Calculated properties

According to MACE-MPA-0 (machine-learned potential), ruthenium(IV) oxide (Pnnm) (same cell size and shape as RuN2) has an ω_max(Γ) of the simulation cell of 739.3 cm^-1.

At the r2SCAN level, Ga3BN4 (P-43m) shows an ω_max(Γ) of the simulation cell of 747.6 cm^-1 and an E_mix (ref. BN and GaN, both F-43m) of 205.3 meV per atom.

At the rVV10 level, CaInSI (R3m) shows an ω_max(Γ) of the simulation cell of 230.3 cm^-1.

At the HSE06 level, InAl3P2SbAs (Amm2) shows an ω_max(Γ) of the simulation cell of 392.8 cm^-1 and an E_mix (ref. InAl3P2As2 and InAl3P2Sb2, both Amm2) of 31.77 meV per atom.

According to HSE06, K2PdCl3Br (Amm2) has an ω_max(Γ) of the simulation cell of 326.6 cm^-1.

At the HSE06 level, Ca2MgAl2Se6 (P1) shows an ω_max(Γ) of the simulation cell of 398.9 cm^-1.

According to EAM (force field), MoPt3 (P6_3/mmc) has an ω_max(Γ) of the simulation cell of 177.4 cm^-1.

According to r2SCAN, NiTa2S2O4 (Cm) has an ω_max(Γ) of the simulation cell of 781.9 cm^-1 and a largest single-site spin moment (m_max) of 1.604 Bohr magnetons.

According to r2SCAN, MgVO2 (C2/m) (+2% uniaxial strain along [100], other dimensions held) has an ω_max(Γ) of the simulation cell of 558.6 cm^-1, a largest single-site spin moment (m_max) of 2.306 Bohr magnetons, an energy relative to the unstrained structure of 3.581 meV per atom and a uniaxial normal stress (compression negative) of 5.851 GPa.

According to PBEsol, CsCoSe2 (C2/m) has an ω_max(Γ) of the simulation cell of 261.3 cm^-1.

According to r2SCAN, CsRbMg2Cl6 (Fm-3m) has an ω_max(Γ) of the simulation cell of 282.5 cm^-1 and an E_mix (ref. RbMgCl3 and CsMgCl3, both Pm-3m) of 1.367 meV per atom.

At the PBE0 level, strontium molybdate (P2_1/m) shows an ω_max(Γ) of the simulation cell of 955.8 cm^-1.